Within PBE+D3(BJ), a sheet of Mo2S3Se [Cm] (1 layer) is found to have a cleavage energy E_cl of 0.54 J/m2.

Within PBE+D3(BJ), a sheet of trigonal SnSSe [P3m1] (thickness of 5 layers) is found to have a cleavage energy E_cl of 0.35 J/m2.

A sheet of monoclinic BiSb3Se2Te4 [Pm] (thickness of 2 layers) was studied in PET-OMAD-S+D3(BJ) (machine-learned potential), where its cleavage energy E_cl equals 0.72 J/m2.

A sheet of 3R-MoS2 [R3m] (1 layer) was studied in DFT (LDA), where its cleavage energy E_cl equals 0.21 J/m2.

A sheet of 3R-indium monoselenide (thickness of 3 layers) was studied in PBE+D3(BJ), where its cleavage energy E_cl equals 0.32 J/m2.

A sheet of monoclinic SnPtSe4 [C2/c] (1-layer-thick film) was studied in optB88-vdW, where its cleavage energy E_cl equals 0.38 J/m2.

Within DFT (LDA), a sheet of trigonal Sc2Ge2S5 [P-3m1] (1-layer-thick film) is found to have a cleavage energy E_cl of 0.16 J/m2.

A sheet of monoclinic TaMoSe4 [Cm] (thickness of 2 layers) was studied in r²SCAN+rVV10, where its cleavage energy E_cl equals 0.42 J/m2.